Task: estimate the LAK result for interstitial F in a stack of monoclinic HfO2(010) between TiN(001) electrodes (2.3 Å inside the electrode from interface 1, 9.4×10¹³ per cm²) (remark: one site in one model; the defect moves or rebonds away from this site; not checked against measurements).
Answer: formation energy at the electrode's Fermi level (against F2 molecules) 1.01 eV

Q: What does LAK give for N on O's site in a stack of monoclinic HfO2(010) between W(110) electrodes with 5.6 more O per nm² (1.7 Å from the electrode's outer plane at interface 1, at a site bonded to 2 Hf + 2 W, 9.4×10¹³ per cm²) (remark: one site in one model; not checked against measurements)?
A: The formation energy at the electrode's Fermi level (against N2 molecules and O2 molecules) is 2.63 eV.

Q: What does r²SCAN give for F replacing O in the TiN(001) / a-ZrO2 / TiN(001) stack (2.0 Å from the outermost atomic plane of the electrode at interface 1, coordinated by 1 Ti and 3 Zr, 8.6×10¹³ cm⁻²) (remark: one site in one model; includes another atom's leaving its site; includes a wider rearrangement of the stack; not checked against measurements)?
A: The formation energy at the electrode's Fermi level (against F2 molecules and O2 molecules) is -0.63 eV.

Task: estimate the HSE result for substitutional N at the O site in orthorhombic Hf0.5Zr0.5O2 between TiN(111) electrodes with an excess of 5.6 O per nm² (1.3 Å from the outermost atomic plane of the electrode at interface 2, coordinated by 3 Ti and 1 Zr, 6.3×10¹³ cm⁻²) (remark: one site in one model; run without spin; not checked against measurements).
Answer: formation energy at the electrode's Fermi level (against N2 molecules and O2 molecules) 2.17 eV

Task: estimate the r²SCAN result for an O vacancy in a stack of orthorhombic Hf0.5Zr0.5O2 between W(001) electrodes (site bound to 1 Hf and 2 Zr in the o-Hf0.5Zr0.5O2 layer, 4.0 Å away from the electrode's terminating plane at interface 2, defect density 7.5 × 10¹³ cm⁻²) (remark: one site in one model; not checked against measurements).
Answer: formation energy at the electrode's Fermi level (against O2 molecules) 6.18 eV, scavenging energy to move this site's O into the electrode (negative if favourable) (between the electrode's inner atoms) 5.79 eV and energy to move this site's O to the nearer interface (negative if favourable) 1.19 eV

Task: estimate the LAK result for an N vacancy in a TaN(001)-electrode stack of amorphous HfO2 holding 4.8 more O per nm² (electrode plane in contact with the oxide, interface 1, first shell of 1 Hf + 5 Ta, defect coverage 8.0×10¹³ cm⁻²) (remark: one site in one model; includes a wider rearrangement of the stack; not checked against measurements).
Answer: formation energy at the electrode's Fermi level (against N2 molecules) 1.89 eV